First-principles data

| compound | symmetry | theory | result | measured |
|---|---|---|---|---|
| triclinic CuPuO2(OH)4·2H2O | P1 | r2SCAN+rVV10 | density 4.93 g/cm³; energy above competing phases 38 meV/atom; cohesive energy 4.11 eV/atom | - |
| orthorhombic GaCrO3 | Pnma | r2SCAN+U | density 5.91 g/cm³; energy above competing phases 113 meV/atom | - |
| Cs2Cr3ThO12 | R3 | r²SCAN | density 4.51 g/cm³; energy above competing phases -6 meV/atom; cohesive energy 5.22 eV/atom | - |
| tetragonal Cs2CuMnS4 | I-4 | PBE | density 3.78 g/cm³; energy above competing phases 44 meV/atom; cohesive energy 3.39 eV/atom | - |
| orthorhombic Ca2TcO4 | Pbam | r²SCAN | density 4.59 g/cm³; energy above competing phases 27 meV/atom; cohesive energy 5.74 eV/atom | - |
| monoclinic ruthenium tetraphosphide (RuP4) | C2/c | PBE | density 4.64 g/cm³; energy above competing phases 21 meV/atom; cohesive energy 4.59 eV/atom | RuP4 (r (CdP4 type), P21/c): density = 4.86 g/cm³ (298 K, X-ray density) |
| monoclinic NaCa3TiO5 | C2/m | r²SCAN | density 3.56 g/cm³; cohesive energy 5.59 eV/atom | - |
| orthorhombic CeGaSb2 | C2221 | PBE | density 6.99 g/cm³; energy above competing phases 1 meV/atom; cohesive energy 3.71 eV/atom; states at Fermi level 1.55 per eV per atom | - |